Computed values

formula	case	method	a-axis lattice constant [angstrom]	length of lattice vector c [angstrom]	average distance from the dopant site to its 12 nearest neighbors [angstrom]	ΔV_atom/V_atom [%]
L11 PtCu	Pb(Pt), 1 in 16	r2SCAN	2.746	12.76	2.762	2.017